crystal & symmetry & case & functional & result \\
\hline
(100) tetragonal Nb6 Rh1 W1 surface & I4/mmm & t$_{film}$ = 6.8 Å & HSE12 & average DOS within approximately ±0.2 eV of the Fermi level 0.731 states/eV per atom \\
tetragonal In1 Pt2 Sc1 Sr1 & I-4m2 & - & DFT (PBEsol) & average DOS within approximately ±0.4 eV of the Fermi level 0.646 states/eV per atom \\